Simulation summary

formula & symmetry & system & theory & remark & result & expt. \\
\hline
Si$_{2}$SnGeO$_{8}$ & Cmm2, No. 35 & - & r²SCAN & - & theoretical width of the largest electronic gap close to E$_{F}$ 3.293 eV; theoretical E$_{LUMO}$ − E$_{HOMO}$ 3.293 eV & - \\
Ti2CN & R-3m & V substituting for Ti, 1 in 14 & GGA-PBE & - & length of lattice vector a 3.023 Å; unit cell dimension c 14.87 Å; average of the 6 shortest interatomic distances from the doping site 2.125 Å; ΔV/V (per-atom volumes) -0.730 % & - \\
MnAlO3 & P-1 & Sn substituting for Mn, 1 in 6 & r²SCAN & - & net spin magnetic moment per cell 5 μ_B; largest local magnetic moment (spin contribution) 3.929 μ_B & - \\
IrRh & Pmmm & - & PET-OMAD-S (machine-learned potential) & - & mean atomic volume 14 Å^3/atom & - \\
ZrTi3O8 & Cmmm & neutral Ti vacancy (site 2 of 2), 24-atom cell & GGA-PBEsol & - & net spin magnetic moment per cell 3.97 μ_B; largest local magnetic moment (spin contribution) 0.466 μ_B & - \\
AlGa$_{5}$As$_{6}$ & R3, No. 146 & - & HSE06@PBE & - & theoretical width of the largest electronic gap close to E$_{F}$ 1.156 eV; theoretical E$_{LUMO}$ − E$_{HOMO}$ 1.156 eV & - \\
PbSiAs$_{2}$ & R3m, No. 160 & 2D sheet, thickness of 2 layers & r2SCAN+D3(BJ) & doubtful & vacuum work function 3.6 eV & - \\
HgZnSe2 & P3m1 & - & HSE & - & theoretical minimum direct energy gap 0.827 eV & - \\
MnPtSb & F-43m & (110) surface, 6.6 Å film & DFT-LDA & - & net magnetic moment μ 1.3 μB per atom & - \\
Mg$_{3}$CaTe$_{8}$ & R-3, No. 148 & - & GGA-PBE & doubtful: it includes the strain energy of another functional's geometry & mixing energy relative to MgTe$_{2}$ and CaTe$_{2}$ in the Pa-3 structure 7.225 meV per atom & - \\
InSc$_{2}$YN$_{4}$ & R3m, No. 160 & neutral vacancy on the N sublattice (VN) (next to 3 In and 3 Y), calculated in a cell of 32 atoms & GGA-PBE & - & average outward movement of the atoms coordinating the defect site 0.032 Å; largest displacement of a host atom 0.057 Å & - \\
Al$_{2}$TeSe & R3m, No. 160 & - & vdW-DF-cx & - & theoretical minimum direct energy gap 1.379 eV & - \\
ScInAl2N4 & I-4 & Y substituting for Sc, 1 in 4 & GGA-PBEsol & - & theoretical width of the largest electronic gap close to E$_{F}$ 2.198 eV; theoretical E$_{LUMO}$ − E$_{HOMO}$ 2.198 eV & - \\
PtIrO$_{4}$ & P-42$_{1}$m, No. 113 & substitutional Cl on the O site (ClO) (next to 1 Ir and 2 Pt), substitution level 1/16 & GGA-PBE & - & length of lattice vector a 4.639 Å; unit cell dimension c 6.501 Å; average of the 3 shortest interatomic distances from the doping site 2.228 Å; ΔV/V (per-atom volumes) 4.682 % & - \\
eta-Zn$_{2}$Mg & - & (10-10) surface plane, 13.4 Å slab & r²SCAN & - & surface energy γ 0.9 J/m² & - \\
w-BN & - & zinc substitutional on boron, 1 out of 24 & GFN1-xTB (tight binding) & - & theoretical width of the largest electronic gap close to E$_{F}$ 8.900 eV; theoretical E$_{LUMO}$ − E$_{HOMO}$ 0.000 eV & undoped BN (phase not stated): band gap 6.4 eV (300 K, indirect) \\
FeCo & R-3m, No. 166 & (11-20) surface plane, 7.6 Å slab & GGA-PBE & - & mean nearest-neighbor separation 2.425 Å; geometric slab thickness excluding atomic radii 6.348 Å; separation of the closest pair of atoms 2.369 Å & - \\
ZnCdSSe & P3m1, No. 156 & (11-20) surface plane, 8.2 Å slab & HSE06@PBE & - & electron affinity χ 3.9 eV & - \\
beta-FeB & Pnma, No. 62 & (010) surface plane, 8.8 Å slab & PW91 & - & vacuum work function 4.8 eV & FeB (Pnma): work function 3.6 eV \\
2H-SiC & - & (10-10) surface plane, 8.0 Å thick hydrogen-passivated film & GGA-PBEsol & - & ionization potential 5.0 eV & - \\
NiPtW & Imm2, No. 44 & (100) surface plane, 4.1 Å slab & DFT-LDA & - & density of states within about 0.2 eV of the Fermi energy 1.087 states/eV per atom & - \\
α-Sn & Fd-3m & (311) surface, 12.0 Å film, hydrogen-capped & r2SCAN+SOC & - & theoretical energy gap 0.4 eV & bulk Sn (α, Fd-3m): band gap 0.0 eV (0 K) \\
InAs & Pa-3, No. 205 & (001) surface plane, 3.8 Å slab & HSE03 & - & theoretical minimum direct energy gap 2.345 eV & bulk InAs (zinc blende, F-43m): band gap 0.36 eV \\
In$_{2}$Al$_{3}$As$_{3}$Sb$_{2}$ & Cm, No. 8 & - & PET-MAD-S 1.6 (machine-learned potential) & - & longitudinal sound speed in the polycrystalline material 4.471 km/s; transverse elastic wave velocity in the polycrystal 2.465 km/s; θ$_{D}$ from the mean sound velocity 270.5 K & - \\